{"formula": "reaction Ir(C2H4)2(acac)* → Ir(C2H4)(acac)* + C2H4* on Ir(211) precovered with 1.6 acac per nm²", "case": "1.82 nm² cell, acac: acetylacetonate", "xc": "optB88-vdW//rev-vdW-DF2", "remark": "the same calculation in rev-vdW-DF2 missed its lab check on clean surfaces' barriers; the layer has a lower arrangement that the search missed; the barrier may be too high, as the path starts above the reactants' lowest state; the layer rearranges into a higher form than its reference, and a lower one may exist; the search may have missed a lower arrangement of the layer; DFT didn't follow the whole path; the clean surface's value is doubtful", "energy of the transition state less that on the clean surface, both relative to the gas [eV]": 0.99}
{"formula": "gaseous Si(nPr)", "case": "name: propylsilicon", "xc": "G0W0@ωB97X-D3(BJ)//ωB97X-D3(BJ)", "remark": "not checked against measurements", "binding energy of occupied level 1 (counted from the highest, with levels of like energy grouped) [eV]": 7.1, "binding energy of occupied level 2 (counted from the highest, with levels of like energy grouped) [eV]": 9.2, "binding energy of occupied level 3 (counted from the highest, with levels of like energy grouped) [eV]": 9.6, "binding energy of occupied level 4 (counted from the highest, with levels of like energy grouped) [eV]": 12.4, "binding energy of occupied level 5 (counted from the highest, with levels of like energy grouped) [eV]": 12.4, "binding energy of occupied level 6 (counted from the highest, with levels of like energy grouped) [eV]": 12.9}
{"formula": "α-cristobalite SiO2(101) with a single-silanol density of 4.9 nm⁻²", "case": "reaction O-InMe(dmp)* + H2O → O-In(OH)(dmp)* + CH4 (co-reactant's ligand exchange; following O-H* + InMe2(dmp) → O-InMe(dmp)* + CH4; the grafted In is bonded to one O of the surface; dmp = 3-dimethylaminopropyl), A_cell = 1.63 nm²", "xc": "transition-state theory on HSE06-D3(BJ)//r2SCAN+rVV10", "remark": "r2SCAN+rVV10 missed its lab check on barriers", "log10 of the rate of crossing the barrier in s⁻¹ (from the gas at 1 Torr, per free site, 100 °C)": -7.2, "log10 of the rate of crossing the barrier in s⁻¹ (from the gas at 1 Torr, per free site, 200 °C)": -5.4, "log10 of the rate of crossing the barrier in s⁻¹ (from the gas at 1 Torr, per free site, 300 °C)": -4.3, "log10 of the rate of crossing the barrier in s⁻¹ (from the gas at 1 Torr, per free site, 400 °C)": -3.5, "log10 of the rate constant of crossing the barrier in s⁻¹ (from the adsorbed state, 100 °C)": -4.8, "log10 of the rate constant of crossing the barrier in s⁻¹ (from the adsorbed state, 200 °C)": -1.2}
{"formula": "bare bixbyite-type Y2O3(111)", "case": "reaction Y(OCH3)3* + 3 H* (on O) → Y vacancy holding 3 H + Y(OCH3)3(g) at a top Y atom (originally bonded to 5 O), 1.94 nm² slab cell", "xc": "ωB97M-V//r2SCAN+rVV10", "remark": "not checked against measurements", "desorption energy of the etch product [eV]": 7.81}
{"formula": "transition state for the gas-phase protolysis reaction TiFI3 + HI → TiI4 + HF", "case": "singlet PES", "xc": "ωB97X-D3(BJ)", "H-F distance (forming bond) [Å]": 1.25, "H-F Mayer bond order (forming bond)": 0.32}
{"formula": "h-BN", "case": "Si_B–C_N center, at the measured lattice, charge +1, spin 1/2, about Cs symmetry, nucleus: B with 2 N at 1.43 to 1.44 Å and 1 C at 1.51 Å, 1.51 Å from the atom with the most spin, mean of 2 alike", "xc": "DD-PBE0 on HSE06 geometries", "isotropic ¹¹B hyperfine coupling a [MHz]": -20.3, "axial ¹¹B hyperfine coupling b (A∥ = a + 2b) [MHz]": 2.32, "quadrupole coupling eQVzz/h of ¹¹B [MHz]": 4.08, "net spin on the atom (in its Voronoi cell) [electrons]": 0.026}
{"formula": "the reaction AlCl3* → AlCl2* + Cl* on Al/Ir-terminated IrAl(110) precovered with 2.9 PF3 per nm²", "case": "1.02 nm² cell", "xc": "harmonic transition-state theory on RPBE//rev-vdW-DF2", "remark": "may be too fast, as any rise to the separated fragments isn't counted", "log10 of the forward rate constant in s⁻¹ (200 °C)": 9.7, "log10 of the forward rate constant in s⁻¹ (300 °C)": 10.3, "log10 of the forward rate constant in s⁻¹ (400 °C)": 10.7, "log10 of the reaction probability per collision from the gas (300 °C, if the layer doesn't block it)": -2.6}
{"formula": "amorphous In-Ga-O with In:Ga = 3:1", "case": "O atom (bonded to 2 In and 2 Ga; 2.58 Å from the defect) at an O vacancy (charge 0; the missing O was bonded to 3 In and 1 Ga; nearest metals In at 1.8 Å, In at 2.0 Å, Ga at 2.1 Å, In at 2.7 Å and Ga at 3.7 Å)", "xc": "DFT-r2SCAN", "remark": "not checked against measurements; a learned potential made the glass; it may ionize in a larger cell; with the core hole its sign may differ", "initial-state O 1s binding-energy shift (relative to its element's mean in the defect-free film) [eV]": 0.50, "initial-state O 1s binding-energy shift (relative to the same atom without the defect) [eV]": 0.30}
{"formula": "orthorhombic antipolar Hf0.5Zr0.5O2 (space group No. 61, Pbca) containing strontium on 3.12% of its cation sites and charge-balancing oxygen vacancies on 1.56% of its O sites", "case": "epitaxially strained to the (111) plane of the polar phase at -3% biaxial strain, in its own lowest-energy orientation, single Zr16Hf15SrO63 SQS", "xc": "r2SCAN+rVV10", "effective coordination number of O": 3.4, "mean bond length of O [Å]": 2.118}
{"formula": "product complex of the gas-phase ligand exchange Cu(P(CH3)3)(acac) + AlCl3 → Cu(P(CH3)3)Cl + Al(acac)Cl2", "case": "singlet; acac: acetylacetonate", "xc": "PW6B95-D3(BJ)//ωB97X-D3(BJ)", "remark": "not checked against measurements", "enthalpy at 298 K relative to the separated reactants [kJ/mol]": -239.8}
{"formula": "product complex for the gas-phase protonolysis reaction Rh(CH2CHCH2)(CO)2 + CH3SH → Rh(CH3S)(CO)2 + CH3CHCH2", "case": "spin-zero state", "xc": "r2SCAN-D4//ωB97X-D3(BJ)", "remark": "not checked against measurements", "enthalpy at 298 K relative to the separated reactants [kJ/mol]": -66.9}
{"formula": "the reaction Hf(MeCp)2* + H* → Hf(MeCp)* + MeCpH* on Hf/N-terminated HfN(100)", "case": "MeCpH: 1-methylcyclopentadiene", "xc": "harmonic transition-state theory on r2SCAN+rVV10//rev-vdW-DF2", "remark": "the same calculation in rev-vdW-DF2 missed its lab check on barriers; only an estimate, as no saddle converged", "log10 of the forward rate constant in s⁻¹ (200 °C, per site at unit coverages)": -4.8, "log10 of the forward rate constant in s⁻¹ (300 °C, per site at unit coverages)": -1.6, "log10 of the forward rate constant in s⁻¹ (400 °C, per site at unit coverages)": 0.6, "log10 of the backward rate constant in s⁻¹ (300 °C, per site at unit coverages)": 5.7}